{"compound": "Sc₃RhGa₃Si₂ (101̄0)", "space_group": "P6̄2m, No. 189", "system": "22.6 Å film", "method": "HSE12", "density of states within about 0.2 eV of the Fermi level [states/eV per atom]": 0.227}
{"compound": "ScZrCo₂", "space_group": "Fm3̄m, No. 225", "method": "SevenNet-0 (machine-learned potential)", "volume [Å³ per atom]": 15.9}
{"compound": "SrZn₂GeSi (100)", "space_group": "I4mm, No. 107", "system": "8.7 Å film", "method": "DFT-HSE06", "calculated band gap [eV]": 0.00}
{"compound": "Y₆CoBiSb", "space_group": "P6̄, No. 174", "method": "PET-OMat-S (machine-learned potential)", "volume [Å³ per atom]": 27.3}
{"compound": "Ag3AsS4", "space_group": "Pmn21", "system": "Ga substituting for As, 1 in 4", "method": "DFT-PBEsol", "substitution energy [eV]": -0.66}
{"compound": "K₂TeI₄", "space_group": "I4/mmm, No. 139", "system": "Se dopant on an I site, 1 in 16", "method": "SCAN", "net spin moment of the cell [μB]": 1, "largest spin moment on one atom [μB]": 0.282}
{"compound": "In4Ga3AlSe8", "space_group": "P-42m", "method": "DFT-r2SCAN", "lattice constant a [Å]": 8.240, "lattice constant c [Å]": 6.082}
{"compound": "PdInPb", "space_group": "Ima2, No. 46", "method": "OFR2", "volume [Å³ per atom]": 21.4}
{"compound": "NbW (010)", "space_group": "Amm2, No. 38", "system": "9.6 Å film", "method": "DFT-PBEsol", "density of states within about 0.2 eV of the Fermi level [states/eV per atom]": 1.045}
{"compound": "Rb2MgCdF6", "space_group": "P4/mmm", "system": "neutral Cd vacancy, 40-atom cell", "method": "r2SCAN+D3(BJ)-ATM", "remark": "doubtful: the moment doesn't fit the electron count, so bands are partly filled on this k-mesh", "net spin moment of the cell [μB]": 1.333, "largest spin moment on one atom [μB]": 0.239}
{"compound": "SrRuNiO₆ (112̄0)", "space_group": "P312, No. 149", "system": "10.0 Å film", "method": "PBEsol+DMFT", "largest lasting moment of a d shell in the paramagnet [μB]": 1.247, "largest instantaneous moment of a d shell [μB]": 1.991}
{"compound": "In2Ga4As5Sb", "space_group": "C2", "system": "P substituting for As (site 1 of 3), 1 in 10", "method": "DFT-HSE06", "remark": "doubtful: it includes the strain energy of another functional's geometry", "substitution energy [eV]": 0.10}
{"compound": "Ti2MoGe2Si4", "space_group": "C222", "method": "mBEEF", "density of states within about 0.2 eV of the Fermi level [states/eV per atom]": 0.292}
{"compound": "ordered SrCaMg₀.₅Cd₀.₅P₂", "space_group": "Cm, No. 8", "method": "DFT-r2SCAN", "volume [Å³ per atom]": 25.0}
{"compound": "ordered Cs₂Ba₀.₅Sr₀.₅CdAs₂", "space_group": "I4̄2m, No. 121", "method": "DFT-PBEsol", "volume [Å³ per atom]": 35.4}
{"compound": "Pb2TiSnO6", "space_group": "R3", "system": "neutral Pb vacancy (site 2 of 2), 30-atom cell, from the pure elements", "method": "DFT-PBEsol", "formation energy [eV]": 3.91}